Relaxed structures from a DFT study of C on Si's site near the interface of SiO2 on the polar faces of 4H-SiC

They can include metastable forms and reference structures, such as a clean host or a free molecule. Learned potentials proposed many of the starting structures, and made any amorphous part.

A periodic cell (C183H16O126Si239, charge +2), relaxed in HSE06:
564
Lattice="10.6704 11.089 0 -11.524 11.089 0 -0.8096 0.6209 25.9901" pbc="T T T"
O 0.422 15.75 0.066
C 4.059 4.64 0.504
C 3.646 15.726 0.531
C 3.175 7.621 0.619
C -6.593 12.732 0.645
C 0.966 5.309 0.724
C -4.948 6.875 0.707
C 6.157 6.862 0.702
C -7.906 7.683 0.679
C -2.828 9.04 0.696
C 8.278 9.044 0.706
C 2.324 10.538 0.749
C -3.59 12.137 0.738
C 7.537 12.142 0.742
C 4.515 12.723 0.658
C 1.499 13.392 0.749
C -2.291 17.111 0.746
C 1.887 2.396 0.761
C -1.087 3.069 0.8
C -1.916 6.082 0.806
C 0.184 8.292 0.799
C -5.793 9.838 0.784
C 5.308 9.82 0.782
C -8.776 10.579 0.759
C -0.681 11.208 0.76
C 10.418 11.24 0.775
C -1.559 14.092 0.818
C -4.496 14.983 0.779
C 6.614 14.984 0.787
C 0.721 16.748 0.799
C -0.245 19.464 0.815
Si 2.748 5.855 1.173
Si -7.9 13.997 1.237
Si -5.332 5.135 1.314
Si 4.873 8.091 1.334
Si 1.9 8.804 1.342
Si -4.069 10.328 1.276
Si 7.029 10.34 1.284
Si 3.221 13.977 1.256
Si 0.141 14.444 1.31
Si -5.799 16.224 1.302
Si 2.517 17.031 1.283
Si -3.676 18.423 1.315
Si 0.606 3.592 1.393
Si -2.354 4.335 1.401
Si -0.227 6.59 1.442
Si -3.241 7.331 1.353
Si -6.189 8.124 1.358
Si -9.193 8.869 1.384
Si -1.117 9.495 1.369
Si 4.036 11.04 1.366
Si -7.063 11.062 1.369
Si 1.043 11.691 1.392
Si -10.065 11.774 1.387
Si -4.947 13.27 1.366
Si 6.176 13.271 1.366
Si -2.8 15.39 1.393
Si -1.559 20.652 1.399
Si -1.925 12.399 1.518
Si 9.2 12.482 1.514
Si -0.691 17.811 1.469
C 2.751 5.85 3.122
C -3.219 7.332 3.234
C -6.207 8.092 3.232
C 4.88 8.077 3.212
C 1.908 8.809 3.228
C -4.058 10.327 3.19
C 7.035 10.322 3.193
C -7.06 11.05 3.244
C 4.035 11.04 3.239
C 6.17 13.249 3.245
C -4.931 13.252 3.24
C -7.902 13.996 3.162
C 3.201 13.994 3.164
C 0.21 14.751 3.155
C -2.787 15.464 3.244
C -5.797 16.208 3.194
C 5.312 16.213 3.207
C 2.362 16.963 3.175
C -3.632 18.408 3.2
C 0.621 3.618 3.267
C -2.358 4.369 3.269
C -0.22 6.58 3.291
C -9.188 8.83 3.252
C -1.096 9.53 3.25
C -10.053 11.771 3.263
C 1.044 11.759 3.257
C -1.924 12.483 3.335
C 9.175 12.492 3.342
C -0.649 17.696 3.292
C -1.527 20.634 3.269
Si 2.342 4.134 3.826
Si 4.445 6.349 3.825
Si -4.492 8.587 3.849
Si 6.592 8.579 3.825
Si 1.937 15.228 3.812
Si 0.212 1.91 3.93
Si -0.648 4.853 3.899
Si -3.647 5.607 3.866
Si -6.608 6.365 3.865
Si 1.499 7.077 3.854
Si -1.511 7.811 3.891
Si -7.48 9.327 3.884
Si 3.607 9.311 3.867
Si 0.619 10.023 3.885
Si -2.368 10.75 3.909
Si 8.721 10.772 3.912
Si -5.351 11.528 3.87
Si 5.744 11.526 3.867
Si -8.338 12.281 3.865
Si 2.764 12.27 3.861
Si -0.213 12.991 3.896
Si -3.231 13.731 3.891
Si 7.874 13.736 3.902
Si -6.219 14.486 3.851
Si 4.894 14.486 3.855
Si -1.081 15.955 3.865
Si -4.092 16.696 3.851
Si 1.084 18.193 3.872
Si -1.954 18.926 3.902
Si 0.19 21.14 3.898
C 2.346 4.132 5.733
C -3.65 5.605 5.75
C 4.454 6.35 5.723
C -6.632 6.356 5.746
C 1.496 7.08 5.744
C -4.501 8.577 5.74
C 6.594 8.569 5.721
C -6.211 14.478 5.742
C 4.888 14.479 5.745
C 1.916 15.224 5.713
C -1.073 15.947 5.738
C -4.08 16.694 5.733
C 1.069 18.175 5.748
C 0.203 1.905 5.798
C -0.651 4.856 5.772
C -1.509 7.816 5.768
C -7.485 9.314 5.767
C 3.609 9.31 5.755
C 0.623 10.037 5.77
C -2.369 10.763 5.778
C 8.723 10.765 5.783
C -5.351 11.514 5.754
C 5.743 11.512 5.752
C -8.338 12.27 5.761
C 2.76 12.269 5.753
C -0.219 13.009 5.764
C -3.226 13.733 5.76
C 7.871 13.73 5.774
C -1.941 18.907 5.769
C 0.195 21.13 5.781
Si 0.643 3.636 6.387
Si -2.365 4.369 6.38
Si -5.358 5.118 6.373
Si 2.764 5.85 6.385
Si -0.213 6.585 6.374
Si -3.227 7.336 6.369
Si -6.204 8.082 6.387
Si 4.886 8.072 6.368
Si -9.186 8.813 6.4
Si 1.91 8.803 6.39
Si -1.083 9.537 6.403
Si -4.079 10.287 6.404
Si 7.015 10.283 6.397
Si -7.058 11.038 6.4
Si 4.039 11.03 6.392
Si -10.04 11.769 6.414
Si 1.059 11.766 6.394
Si -1.942 12.496 6.377
Si 9.154 12.494 6.394
Si -4.939 13.235 6.38
Si 6.161 13.232 6.383
Si -7.911 13.99 6.393
Si 3.189 13.988 6.385
Si 0.218 14.731 6.373
Si -2.794 15.46 6.364
Si -5.795 16.208 6.36
Si 2.341 16.942 6.385
Si -0.642 17.677 6.369
Si -3.662 18.424 6.364
Si -1.514 20.634 6.408
C -5.367 5.118 8.246
C -0.209 6.587 8.244
C -3.233 7.339 8.238
C -1.942 12.488 8.243
C 0.22 14.725 8.243
C -2.789 15.454 8.235
C -5.796 16.207 8.237
C -0.638 17.676 8.236
C -3.662 18.427 8.231
C 0.648 3.633 8.26
C -2.363 4.362 8.251
C 2.761 5.846 8.277
C -6.207 8.073 8.271
C 4.889 8.07 8.258
C -9.188 8.803 8.281
C 1.909 8.803 8.274
C -1.084 9.541 8.279
C -4.081 10.287 8.287
C 7.014 10.284 8.282
C -7.06 11.028 8.29
C 4.035 11.027 8.28
C -10.042 11.765 8.296
C 1.052 11.768 8.278
C 9.152 12.485 8.259
C -4.94 13.222 8.255
C 6.155 13.22 8.258
C -7.909 13.98 8.286
C 3.187 13.982 8.276
C 2.335 16.936 8.273
C -1.512 20.63 8.283
Si -1.931 6.12 8.828
Si -1.481 14.201 8.842
Si -4.53 14.953 8.832
Si 6.569 14.95 8.839
Si -2.361 17.21 8.821
Si -1.054 3.11 8.854
Si 1.055 5.35 8.915
Si -4.929 6.837 8.895
Si -7.905 7.572 8.92
Si 3.191 7.57 8.915
Si 0.2 8.305 8.901
Si -2.798 9.052 8.906
Si -5.786 9.792 8.931
Si 5.309 9.788 8.921
Si -8.763 10.53 8.924
Si 2.332 10.528 8.911
Si -11.759 11.272 8.915
Si -0.662 11.272 8.903
Si -3.646 12.014 8.915
Si 7.449 12.011 8.918
Si -6.639 12.747 8.946
Si 4.457 12.746 8.939
Si -9.612 13.495 8.933
Si 1.485 13.496 8.918
Si -7.489 15.701 8.921
Si 3.61 15.702 8.918
Si 0.628 16.441 8.908
Si -5.36 17.925 8.888
Si -0.227 19.395 8.902
Si -3.228 20.14 8.904
C -1.043 3.093 10.71
C -1.934 6.122 10.671
C -1.47 14.185 10.698
C -4.54 14.939 10.678
C 6.558 14.938 10.684
C -2.361 17.211 10.664
C 1.053 5.342 10.819
C -4.931 6.833 10.785
C -7.903 7.569 10.82
C 3.194 7.568 10.816
C 0.194 8.296 10.786
C -2.801 9.048 10.794
C -5.788 9.787 10.83
C 5.309 9.785 10.82
C -8.769 10.526 10.807
C 2.327 10.527 10.794
C -11.764 11.275 10.801
C -0.668 11.277 10.79
C -3.644 12.015 10.82
C 7.452 12.012 10.823
C -9.615 13.498 10.835
C 1.482 13.502 10.819
C -7.485 15.697 10.824
C 3.613 15.7 10.818
C 0.626 16.433 10.81
C -5.358 17.92 10.779
C -0.232 19.385 10.787
C -3.229 20.135 10.792
C -6.643 12.74 10.87
C 4.453 12.741 10.861
Si -2.363 4.355 11.094
Si -2.791 15.444 11.087
Si -5.325 5.094 11.389
Si -0.257 6.561 11.396
Si -3.214 7.3 11.388
Si -9.2 8.799 11.422
Si 1.897 8.801 11.414
Si -1.083 9.545 11.392
Si -4.076 10.283 11.441
Si 7.019 10.28 11.439
Si -10.052 11.765 11.418
Si 1.045 11.767 11.401
Si 6.179 13.254 11.45
Si -5.752 16.182 11.387
Si -0.684 17.65 11.393
Si -3.643 18.388 11.384
Si -1.512 20.632 11.395
Si -1.51 1.426 11.459
Si 0.603 3.621 11.463
Si 2.765 5.844 11.455
Si -6.196 8.062 11.469
Si 4.901 8.061 11.462
Si -7.077 11 11.49
Si 4.021 10.999 11.476
Si -1.936 12.517 11.45
Si -4.917 13.255 11.451
Si -7.923 13.988 11.51
Si 3.174 13.992 11.496
Si 0.177 14.712 11.45
Si 2.338 16.933 11.452
C -2.358 4.336 12.815
C -2.785 15.423 12.808
C -5.28 5.079 13.265
C -0.286 6.529 13.292
C -3.196 7.267 13.279
C -9.221 8.791 13.293
C 1.877 8.794 13.284
C -1.081 9.557 13.257
C -4.078 10.279 13.326
C 7.018 10.276 13.325
C -10.052 11.76 13.274
C 1.049 11.766 13.255
C -5.707 16.166 13.264
C -0.713 17.616 13.289
C -3.625 18.353 13.275
C -1.512 20.642 13.26
C -1.517 1.448 13.432
C 0.561 3.62 13.415
C 2.784 5.855 13.356
C -6.18 8.053 13.409
C 4.918 8.052 13.4
C -7.084 10.977 13.413
C 4.018 10.978 13.396
C -1.942 12.539 13.422
C -4.904 13.264 13.38
C 6.193 13.264 13.377
C 0.136 14.713 13.398
C 2.356 16.944 13.353
C -7.945 14.002 13.474
C 3.155 14.009 13.453
Si -0.905 4.79 13.845
Si -3.46 5.434 13.79
Si -1.501 7.812 13.839
Si -1.331 15.878 13.836
Si -3.887 16.521 13.785
Si -1.93 18.897 13.839
Si -2.744 2.879 13.873
Si -6.543 6.293 13.921
Si 4.555 6.295 13.92
Si 1.42 7.07 13.889
Si -10.486 10.037 13.885
Si 0.618 10.045 13.875
Si -2.368 10.772 13.927
Si 8.726 10.769 13.93
Si -3.169 13.967 13.868
Si 0.992 18.155 13.891
Si 0.22 1.865 14.004
Si 2.244 4.192 14.043
Si -4.433 8.524 13.959
Si 6.663 8.522 13.956
Si -7.547 9.21 14.043
Si 3.553 9.212 14.027
Si -5.358 11.515 13.966
Si 5.74 11.516 13.961
Si -8.373 12.226 13.989
Si 2.733 12.235 13.953
Si -0.203 12.961 13.983
Si -6.177 14.5 13.962
Si 4.921 14.501 13.955
Si 1.818 15.281 14.034
C -2.381 4.405 15.131
C -2.803 15.493 15.124
H 1.257 7.145 15.335
H 0.83 18.22 15.339
O -6.31 6.15 15.549
O 4.796 6.158 15.548
O -1.554 7.94 15.467
O -10.447 10.185 15.53
O 0.67 10.214 15.517
O -1.986 19.021 15.469
O -4.103 8.556 15.587
O 6.992 8.551 15.586
O 3.321 8.93 15.642
O -2.361 10.505 15.557
O 8.733 10.501 15.559
O -5.471 11.524 15.58
O 5.63 11.531 15.577
O -8.6 12.085 15.621
O 2.523 12.118 15.581
O -0.003 12.745 15.642
O -6.012 14.716 15.591
O 5.086 14.71 15.584
O 1.558 15.561 15.65
O 0.412 1.631 15.666
O 1.988 4.476 15.657
O -7.786 8.931 15.661
Si -2.607 8.994 16.121
Si -3.036 20.079 16.121
H -2.399 4.445 16.216
Si -10.027 11.593 16.244
Si 1.1 11.633 16.206
H -2.819 15.534 16.209
Si -6.343 16 16.518
Si 4.753 15.99 16.514
H -0.718 1.749 17.077
Si 2.391 5.128 17.091
O 2.422 6.741 17.078
Si -8.034 8.23 17.119
Si 3.054 8.236 17.098
Si -5.311 11.826 17.143
Si 5.771 11.826 17.143
H -1.132 12.831 17.069
Si 1.97 16.207 17.084
O 2.016 17.819 17.083
O 7.004 12.841 17.347
O -4.085 12.86 17.31
O 3.445 15.637 17.396
O -7.65 15.662 17.404
O -4.838 5.267 17.653
O -2.344 8.921 17.688
O 4.437 12.543 17.738
O -5.258 16.352 17.658
O -2.771 20.008 17.691
O -6.581 8.19 17.811
O 4.502 8.173 17.798
O 1.218 11.496 17.808
O -6.642 12.531 17.753
O -1.09 1.525 17.94
O -5.029 10.396 17.861
O 6.036 10.389 17.855
O -9.959 11.408 17.854
O -1.514 12.615 17.929
O 2.054 9.09 18.04
O -9.048 9.043 18.09
O 1.5 4.579 18.324
O 1.075 15.671 18.324
Si -2.923 13.221 18.367
Si 8.172 13.209 18.396
O -2.405 3.74 18.542
O -2.806 14.839 18.528
Si -5.52 9.062 18.642
Si 5.554 9.051 18.63
O -2.16 6.445 18.709
O -2.582 17.537 18.717
Si -2.71 7.956 18.926
Si 1.465 10.315 18.915
Si -3.16 19.041 18.918
O -4.32 8.058 19.039
Si -9.65 10.251 18.981
O -4.768 19.13 19.013
Si -6.984 13.292 19.144
Si 4.117 13.299 19.137
Si -5.234 5.027 19.245
Si -5.66 16.113 19.249
O -8.547 13.674 19.263
O 2.559 13.697 19.302
O -6.059 14.562 19.42
O 5.048 14.562 19.415
Si -2.422 5.046 19.497
Si -2.84 16.134 19.494
Si 1.878 3.695 19.639
O 0.06 10.019 19.643
Si 1.439 14.791 19.643
H -6.701 17.016 19.728
H 4.381 17.009 19.716
O -3.362 12.507 19.754
O 7.771 12.476 19.786
O -0.313 20.966 19.837
O 4.865 9.538 19.996
O -6.213 9.557 20.003
O -3.897 5.222 20.138
O 2.505 10.648 20.134
O -4.315 16.295 20.14
O 0.522 2.994 20.18
O -8.585 10.633 20.161
O 0.082 14.074 20.166
O -2.036 8.552 20.255
O -6.58 12.248 20.301
O 4.532 12.239 20.274
O -2.533 19.631 20.274
Si 4.048 10.753 20.649
O -1.339 4.82 20.669
Si -7.043 10.754 20.668
O -1.759 15.909 20.68
Si -1.006 9.661 20.797
O 2.434 4.634 20.871
O 1.946 15.752 20.891
Si -1.489 20.671 20.904
Si -2.871 12.203 21.248
Si -0.519 3.569 21.289
O -1.869 10.936 21.302
Si 8.259 12.203 21.289
Si -0.961 14.627 21.278
O 9.243 10.907 21.374
O -1.536 2.406 21.736
O 1.045 6.674 21.748
O -2.012 13.502 21.726
O 0.459 17.673 21.913
O -0.227 9.008 22.062
Si 1.648 5.225 22.161
O -6.609 10.67 22.234
O 4.489 10.681 22.21
O -4.189 11.992 22.186
O 6.926 11.994 22.213
Si 1.174 16.236 22.226
O -0.94 19.886 22.26
O 0.413 4.193 22.485
O -0.032 15.173 22.516
Si 0.201 7.623 22.745
Si -0.357 18.574 22.943
Si -5.492 11.527 23.045
Si 5.611 11.509 23.044
O -1.127 6.8 23.216
O 2.528 5.496 23.499
O -1.629 17.471 23.457
O 2.055 16.524 23.558
O -6.283 12.692 23.81
O 4.816 12.643 23.852
O 1.162 7.896 24.031
O -2.293 4.487 24.132
O -7.424 14.79 24.24
O 0.576 18.849 24.243
O -1.352 2.067 24.334
O -6.036 6.004 24.316
O -7.246 8.134 24.297
O 3.955 8.223 24.277
O -4.469 8.28 24.288
O -8.872 10.019 24.301
O 2.337 10.114 24.316
O -2.42 10.45 24.34
O 6.128 10.589 24.264
O -4.96 10.68 24.308
O -11.122 11.289 24.348
O -0.02 11.353 24.331
O -1.81 13.227 24.338
O 3.721 14.789 24.262
O -2.806 15.777 24.288
O -6.455 17.09 24.316
O 8.696 10.408 24.363
O -8.857 12.609 24.356
O 2.219 12.676 24.381
C -2.373 16.996 24.379
O -4.781 19.285 24.354
Si -1.518 5.896 24.484
Si -7.859 16.267 24.604
Si 3.257 16.256 24.622
Si -7.435 13.288 24.744
Si -5.812 7.527 24.828
Si 5.314 7.521 24.829
Si -8.728 8.51 24.817
Si 2.438 8.564 24.755
Si -3.804 9.702 24.833
Si 7.31 9.689 24.845
Si 3.675 13.285 24.763
Si -9.62 11.305 24.903
Si 1.489 11.334 24.896
Si -1.492 11.692 24.882
Si 9.612 11.67 24.904
Si -2.315 3.148 25.069
Si -2.794 14.236 25.116
O -0.114 5.675 25.308
O -4.126 13.262 25.347
O -2.726 17.84 25.283
O -2.551 6.794 25.365
O 7.019 13.236 25.359
H 0.634 13.998 25.645
H 0.992 3.025 25.657
H -4.84 4.508 25.683
H -0.644 8.86 25.695
H -6.632 10.455 25.681
H 4.469 10.454 25.679
H -5.306 15.588 25.675
H -1.072 20.045 25.713
